{"compound": "amorphous InGaZnO4 (a-InGaZnO4)", "system": "H atom (neighbours Zn at 1.67 Å (which has 2 O), Zn at 1.75 Å (4 O); nearest O at 2.66 and 2.82 Å; H at 1.80 Å) at an O vacancy holding two H (charge +1; as two H on metals; the missing O was bonded to 1 Ga and 2 Zn; nearest metals Zn at 1.7 Å, Zn at 2.6 Å, Ga at 3.5 Å, Zn at 3.5 Å and Zn at 3.5 Å)", "method": "r2SCAN", "remark": "a learned potential made the glass; this form is never the stable one in HSE06", "¹H Fermi contact hyperfine coupling [MHz]": 474, "weakest principal hyperfine coupling to the hydrogen-1 nucleus [MHz]": 469, "principal hyperfine parameter Aii of ¹H (second largest in magnitude) [MHz]": 472, "principal value of A(¹H) with the largest magnitude [MHz]": 480}